KGe₂H (P3m1, no. 156) | r²SCAN | density 3.55 g/cc | energy relative to competing phases 5 meV per atom | energy of cohesion 2.91 eV/atom
LiSr₂Mg₃ (P6₃/mmc, no. 194) | PBE | density 2.25 g/cc | energy relative to competing phases 0 meV per atom | energy of cohesion 1.63 eV/atom | DOS(E_F) 0.77 per eV per atom
Heusler ScAu₂In | r²SCAN | density 12.02 g/cc | energy relative to competing phases 17 meV per atom | energy of cohesion 4.00 eV/atom | DOS(E_F) 0.43 per eV per atom
NbVO₅ (Cmcm, no. 63) | r²SCAN+rVV10 | density 4.45 g/cc | energy relative to competing phases 138 meV per atom | energy of cohesion 6.31 eV/atom
CsKSn₂O₃ (Cm, no. 8) | r²SCAN | density 4.54 g/cc | energy relative to competing phases 40 meV per atom | energy of cohesion 3.91 eV/atom
Lu₃Ni₂B₂N₃ (I4/mmm, no. 139) | r²SCAN | density 10.38 g/cc | energy relative to competing phases 2 meV per atom | energy of cohesion 6.29 eV/atom | DOS(E_F) 0.24 per eV per atom
CeCl₂F₆ (Immm, no. 71) | r²SCAN+rVV10 | density 3.71 g/cc | energy relative to competing phases 123 meV per atom | energy of cohesion 3.71 eV/atom
MgAl₂As₂Se₄ (P3̄m1, no. 164) | optB86b-vdW | density 4.09 g/cc | energy relative to competing phases 52 meV per atom
ScBeSi₂ (I4/mmm, no. 139) | PBEsol | density 3.22 g/cc | DOS(E_F) 0.25 per eV per atom
ThSe2 (Pnma) | rev-vdW-DF2 | density 8.50 g/cc | energy relative to competing phases -70 meV per atom; vs experiment: density = 8.5 g/cm³ (orthorhombic, 298 K)
LiVN₂ (I4̄2d, no. 122) | r²SCAN | density 3.17 g/cc | energy relative to competing phases 20 meV per atom | energy of cohesion 4.95 eV/atom
LiSr₂CuH₆ (Pm3̄m, no. 221) | r²SCAN+rVV10 | density 3.93 g/cc | energy relative to competing phases 21 meV per atom | energy of cohesion 2.87 eV/atom
gallium monofluoride (GaF) (P4/nmm, no. 129) | r²SCAN+rVV10 | density 4.86 g/cc | energy of cohesion 3.61 eV/atom | DOS(E_F) 0.051 per eV per atom
PTeCl₉ (Ima2, no. 46) | r²SCAN+D4 | density 2.56 g/cc | energy relative to competing phases -35 meV per atom
ReNi4 (I4/m) | PBE | density 12.13 g/cc | energy relative to competing phases -33 meV per atom | energy of cohesion 5.44 eV/atom | DOS(E_F) 0.61 per eV per atom
TlYSe2 (R-3m) | r²SCAN+rVV10 | density 6.56 g/cc | energy relative to competing phases -57 meV per atom | energy of cohesion 4.63 eV/atom; vs experiment: TlYSe2 (monoclinic): density = 6.34 g/cm³ (X-ray)
GaAl2AsS3 (Cm) | r²SCAN+rVV10 | density 3.16 g/cc | energy relative to competing phases 100 meV per atom | energy of cohesion 4.18 eV/atom
LiAgBe₄ (F4̄3m, no. 216) | r²SCAN+rVV10 | density 4.17 g/cc | energy relative to competing phases 6 meV per atom | energy of cohesion 3.43 eV/atom | DOS(E_F) 0.16 per eV per atom
MnInAsSe (R3m, no. 160) | r²SCAN | density 4.99 g/cc | energy relative to competing phases 51 meV per atom | energy of cohesion 3.37 eV/atom
NaScS₂ (R3m, no. 160) | r²SCAN+rVV10 | density 2.72 g/cc | energy relative to competing phases 37 meV per atom | energy of cohesion 4.87 eV/atom
SrBeO2 (R-3c) | r²SCAN | density 4.09 g/cc | energy relative to competing phases 10 meV per atom | energy of cohesion 5.79 eV/atom
SbAsO4 (C2/c) | r²SCAN+D4 | density 5.84 g/cc
RbCl₅ (I4/mmm, no. 139) | r²SCAN+rVV10 | density 2.33 g/cc | energy relative to competing phases 46 meV per atom | energy of cohesion 2.12 eV/atom
SrHgPb (P6₃mc, no. 186) | r²SCAN | density 8.99 g/cc | energy relative to competing phases -41 meV per atom | energy of cohesion 2.28 eV/atom | DOS(E_F) 0.12 per eV per atom